Computed values

MEAM (force field) predicts that Fe₃Ni₂ intermetallic in C2/m (under uniaxial strain of -2.25% in the [001] direction, other dimensions fixed) has a ΔE vs. the undeformed cell of 6.149 meV per atom and a uniaxial stress σ (positive in tension) of -7.787 GPa.
DFT (PBEsol) gives ordered Mg₀.₆₂₅Cd₀.₃₇₅S in P222 (uniaxial strain ε = -0.5% along [100]) a ΔE vs. the undeformed cell of 0.059 meV per atom and a uniaxial stress σ (positive in tension) of -0.132 GPa.
vdW-DF predicts that Ti2Ta2NbCo5 in P4/mmm (+3% biaxial strain in the (110) plane, other dimensions held) (remark: doubtful) has a ΔE vs. the undeformed cell of 30.86 meV per atom.
DFT (PBE) predicts that Ga7P4Sb3 in Cm (-1.5% biaxial strain in the (001) plane) has a ΔE vs. the undeformed cell of 4.358 meV per atom and a mean in-plane stress (negative in compression) of -1.860 GPa.
r2SCAN meta-GGA predicts that SiO₂ in P6₄22 (uniaxial strain ε = +1% along [112̄0]) has a ΔE vs. the undeformed cell of 0.553 meV per atom and a uniaxial stress σ (positive in tension) of 1.356 GPa.
MACE-MPA-0 (machine-learned potential) predicts that SrPbSn₂O₆ (strontium lead tin oxide) in Amm2 (uniaxial strain ε = +1.5% along [010]) has a ΔE vs. the undeformed cell of 1.614 meV per atom and a uniaxial stress σ (positive in tension) of 2.434 GPa.
SevenNet-0 (machine-learned potential) gives β-B₂HfO₅ (under +6.75% shear between [001] and [010]) a ΔE vs. the undeformed cell of 16.39 meV per atom and a shear stress τ of 8.972 GPa.
r2SCAN meta-GGA predicts that InGaSeTe in Ima2 (+1.5% biaxial strain in the (001) plane, other dimensions held) has a ΔE vs. the undeformed cell of 2.437 meV per atom and a mean in-plane stress (negative in compression) of 0.955 GPa.